Calculated properties

| crystal | symmetry | method | remark | enthalpy of formation [eV per atom] |
|---|---|---|---|---|
| NbW2C | Cmcm | vdW-DF3-opt1 | - | 0.02 |
| Ga<sub>2</sub>LaZr<sub>2</sub> | No. 139 | LAK | doubtful: it includes the strain energy of another functional's geometry | -0.46 |